Calculated properties

Task: estimate the RPBE result for O at the coherent twin boundary of a Σ3 (111)[11̄0] symmetric tilt bicrystal of fcc Ir (segregant areal density 1.3 nm^-2) (remark: the same calculation in r2SCAN missed its lab check).
Answer: segregation energy at the most stable site, relative to the most stable site in bulk Ir (negative = bound) -0.15 eV